Computed values

* AlSb (aluminium antimonide), Rh incorporated on the Al sublattice (Rh_Al): DD-RSH-CAM Rh–Sb nearest-neighbour bond length for charge -2 2.57 Å, displacement of Rh from the lattice site in charge state -2 0.23 Å